First-principles data

## 4H-SiC, silicon-site iron, 4H polytype, charge -2, spin 2, on the hexagonal site of Si, about Cs symmetry, nucleus: Si with 4 C at 1.81 to 1.91 Å, 3.08 Å from the atom with the most spin
r2SCAN on HSE06 geometries results
remark: sensitive to the k-mesh; the isotropic part lacks core polarization
isotropic hyperfine constant a(²⁹Si): -5.71 MHz
anisotropic ²⁹Si hyperfine constant b (A∥ = a + 2b): -0.57 MHz

## beta-Si3N4, silicon-site aluminum, charge 0, spin 1/2, about Cs symmetry, nucleus: Si with 4 N at 1.72 to 1.74 Å, 4.31 Å from the atom with the most spin, mean of 2 alike
DD-PBE0 on HSE06 geometries results
remark: the isotropic part lacks core polarization
isotropic hyperfine constant a(²⁹Si): 1.23 MHz
anisotropic ²⁹Si hyperfine constant b (A∥ = a + 2b): -0.15 MHz

## quartz (SiO2) in P3221, silicon-site boron paired with a fluorine interstitial, charge -1, spin 1/2, about C1 symmetry, nucleus: Si with 5 O at 1.64 to 1.84 Å, 1.84 Å from the atom with the most spin
DD-PBE0 on HSE06 geometries results
remark: the isotropic part lacks core polarization
isotropic hyperfine constant a(²⁹Si): 68.0 MHz
anisotropic ²⁹Si hyperfine constant b (A∥ = a + 2b): -2.35 MHz

## Si, iridium substitutional, charge 0, spin 1/2, about C3v symmetry, nucleus: Si with 1 Ir at 2.34 Å and 3 Si at 2.35 Å, 2.34 Å from the atom with the most spin
r2SCAN on HSE06 geometries results
remark: the isotropic part lacks core polarization
isotropic hyperfine constant a(²⁹Si): -60.3 MHz
anisotropic ²⁹Si hyperfine constant b (A∥ = a + 2b): -21.2 MHz

## zinc-blende Si0.5Ge0.5 in F-43m, silicon-site carbon paired with a silicon-site vacancy, an ordered alloy, charge -1, spin 1/2, about Cs symmetry, nucleus: Si with 4 Ge at 2.40 to 2.45 Å, 4.33 Å from the atom with the most spin, mean of 2 alike
PBEsol on HSE06 geometries results
remark: the ground state is unsure; may be spin-contaminated; the isotropic part lacks core polarization
isotropic hyperfine constant a(²⁹Si): -9.76 MHz
anisotropic ²⁹Si hyperfine constant b (A∥ = a + 2b): -2.25 MHz

## Si2N2O in Cmc21, Al on Si's site, charge +1, spin 1, about C1 symmetry, nucleus: Si with 1 O at 1.61 Å and 3 N at 1.70 to 1.76 Å, 1.76 Å from the atom with the most spin
PBEsol on HSE06 geometries results
remark: the isotropic part lacks core polarization
isotropic hyperfine constant a(²⁹Si): 7.81 MHz
anisotropic ²⁹Si hyperfine constant b (A∥ = a + 2b): -0.11 MHz

## monoclinic ZrO2 in P21/c, Si on Zr's site, charge -1, spin 1/2, about C1 symmetry, nucleus: Si with 3 O at 1.66 to 1.69 Å, part of the defect and with the most spin
PBEsol on HSE06 geometries results
remark: the isotropic part lacks core polarization
isotropic hyperfine constant a(²⁹Si): -1504 MHz
anisotropic ²⁹Si hyperfine constant b (A∥ = a + 2b): -53.3 MHz